First-principles data

Within PBEsol, Ga3P2As [Cm] is found to have a lattice constant a of 20.16 Å, a lattice constant b of 3.886 Å, a lattice constant c of 6.399 Å, a density of 4.584 g/cm³, a mean distance to the nearest neighbour of 2.367 Å and a β of the conventional cell of 90.01 °.